Simulation summary

We ran r2SCAN meta-GGA on trigonal SrNiSeO6 [No. 149] (remark: without LO-TO splitting) and found that its ω_max(Γ) is 723 cm-1. When cubic VMnAl2 [No. 216] (uniaxial [110] strain of -3%, laterally clamped) is calculated with HSE06 hybrid DFT (remark: without LO-TO splitting), the ω_max(Γ) is 456 cm-1. We ran r2SCAN meta-GGA on orthorhombic TaW2 [No. 63] (remark: without LO-TO splitting) and found that its ω_max(Γ) is 213 cm-1. We ran HSE06 hybrid DFT on rhombohedral Sc2C3N6 [No. 167] (remark: without LO-TO splitting) and found that its ω_max(Γ) is 2319 cm-1.